First-principles data

We ran DFT (PBEsol) on dolomite-type Cd0.5Mg0.5CO3 (space group R-3) (remark: without LO-TO splitting) and found that its highest zone-center phonon is 1422 cm-1.